We ran AMSET without the carriers' screening of phonons (r2SCAN's bands fitted to HSE06's, with spin-orbit coupling) on CuAsTeSe (space group Pnma) (temperature: 600, bands: hse06, carriers: holes, doping: 19) and found that its AMSET hole drift mobility at T = 600 K is 30 cm²/Vs, its AMSET hole mobility along the second-best axis at 600 K is 26 cm²/Vs, its ratio of POP to total scattering rate for holes in the pristine crystal at T = 600 K is 92 %, its Fröhlich scattering rate for holes in the pristine material at 600 K is 53.2 per ps, its hole drift mobility μ computed using AMSET at a carrier density of 10¹⁹ cm⁻³ and 600 K is 26 cm²/Vs and its σ (p = 10¹⁹ cm⁻³, 600 K, AMSET) is 42 S/cm. We ran DFT-HSE06 on InPaO4 (space group P4/mmm, tetragonal) and found that its volume is 12.3 Å³/atom. When Ga4SnS4 (space group Pa-3) is calculated with HSEsol, the electronic part of the relative permittivity (εel) is 7.33, the frequency of the lowest Γ-point optical mode is 56 cm-1 and the top of the phonon spectrum at Γ with the LO–TO correction applied is 375 cm-1. When (OF2)(SF6) (space group P1, triclinic) is calculated with HSE06+D3, the magnetization M is 0.00 μ_B/atom. When GeSiTe3 (space group P-3, trigonal) (temperature: 300) is calculated with derived from AMSET without the carriers' screening of phonons (r2SCAN's bands fitted to HSE06's, with spin-orbit coupling), and from the phonons' Boltzmann equation (r2SCAN+rVV10), the figure of merit zT at 600 K and optimal electron doping, with κl scaled from its 300 K value is 1.73. We ran r2SCAN+rVV10 on Be4Te3S (space group I-42m, tetragonal) and found that its volume is 20.1 Å³/atom. We ran r2SCAN+rVV10 on ReB2S4 (space group P-1, triclinic) and found that its D_calc is 4.97 g/cm³, its ΔE vs. competing phases is 32 meV atom⁻¹ and its cohesive energy per atom is 5.23 eV atom⁻¹. We ran DFT-r2SCAN on La2Zn6Sn3 (space group P-62m, hexagonal) and found that its magnetization M is 0.00 μ_B/atom. We ran vdW-DF3-opt2 on trigonal dititanium carbide (space group R-3m, rhombohedral) and found that its volume is 12.9 Å³/atom. We ran DFT-PBEsol on Ba2Re2O9 (space group P4/nmm) and found that its D_calc is 6.10 g/cm³ and its ΔE vs. competing phases is -19 meV atom⁻¹. When (SF3)(BF4) (space group P23) is calculated with r2SCAN+rVV10, the bulk elastic modulus is 8 GPa. When tetragonal PbVO3 is calculated with r2SCAN+U, the G is 45 GPa and the modulus of elasticity is 109 GPa. We ran r2SCAN+U on Bi4Ni2O9 (space group Pna2_1, orthorhombic) and found that its formation energy from the elements is -1.22 eV atom⁻¹. When KAg3Au2 (space group P6/mmm, hexagonal) is calculated with DFT-r2SCAN, the formation energy from the elements is -0.14 eV atom⁻¹. We ran DFT-r2SCAN on Sr6V5ReO18 (space group P4/mmm) and found that its volume is 11.5 Å³/atom. When IrSiSe (space group P2_1/c, monoclinic) is calculated with r2SCAN+rVV10, the volume is 17.2 Å³/atom. When B2 PdIn is calculated with DFT-r2SCAN, the volume is 17.5 Å³/atom. When Li2MgHfNb2W3O18 (space group P3, trigonal) is calculated with DFT-r2SCAN, the formation energy from the elements is -2.69 eV atom⁻¹. When PbGeTeSe (space group R3m, rhombohedral) is calculated with HSE06 with spin-orbit coupling, the CBM k-linear spin-splitting strength (HSE06+SOC) is 1.99 eV Å, the overall uniaxial spin fraction at the conduction band minimum in HSE06 is 60 %, the direct–fundamental bandgap difference ΔEg in HSE06 with SOC is 0.16 eV, the HSE06 overall share of valence-band-edge spins along a single axis is 50 %, the valley splitting at the valence band maximum (HSE06) is 0.000 meV and the Rashba contribution to the spin texture at the conduction band edge (HSE06) is 90 %. We ran DFT-r2SCAN on the (230) surface plane of ZnGa2GeN4 (space group Pmn2_1, orthorhombic) and found that its surface energy σ is 1.81 J/m². We ran DFT-r2SCAN on Hf2CdN (space group P63/mmc) and found that its D_calc is 11.97 g/cm³, its ΔE vs. competing phases is 9 meV atom⁻¹, its cohesive energy per atom is 5.66 eV atom⁻¹ and its DOS at EF is 0.33 per eV per atom. We ran DFT-r2SCAN on Cs3K3Pd2PtC6 (space group C2) and found that its D_calc is 4.14 g/cm³, its ΔE vs. competing phases is 27 meV atom⁻¹ and its cohesive energy per atom is 4.35 eV atom⁻¹. We ran DFT-r2SCAN on the (103) surface plane of HfTaP2 (space group Imm2, orthorhombic) and found that its surface energy σ is 1.94 J/m². When AlTa3N6 (space group Ia-3, cubic) is calculated with DFT-r2SCAN, the G is 118 GPa and the modulus of elasticity is 308 GPa.